DFT results

[r2SCAN with spin-orbit coupling] SrPb2P2 in R-3m: signed inversion gap at the r2SCAN level (positive if normal, negative if inverted) = 0.11 eV
[r2SCAN with spin-orbit coupling] rhombohedral TlCs2H2 in R-3m: signed inversion gap at the r2SCAN level (positive if normal, negative if inverted) = 0.83 eV
[r2SCAN with spin-orbit coupling] tetragonal CuThAsO in P4/nmm: signed inversion gap at the r2SCAN level (positive if normal, negative if inverted) = -0.16 eV
[r2SCAN with spin-orbit coupling] BaCdBiF in P4/nmm: signed inversion gap at the r2SCAN level (positive if normal, negative if inverted) = 0.68 eV
[r2SCAN with spin-orbit coupling] trigonal Bi2Te3 in P-3m1: signed inversion gap at the r2SCAN level (positive if normal, negative if inverted) = -0.06 eV
[r2SCAN with spin-orbit coupling] cubic OsTiS in F-43m: signed inversion gap at the r2SCAN level (positive if normal, negative if inverted) = -0.74 eV
[r2SCAN with spin-orbit coupling] monoclinic BiTl5O4 in P2/m: signed inversion gap at the r2SCAN level (positive if normal, negative if inverted) = -0.09 eV
[r2SCAN with spin-orbit coupling] KLi2Sb in Pmmn: signed inversion gap at the r2SCAN level (positive if normal, negative if inverted) = 1.39 eV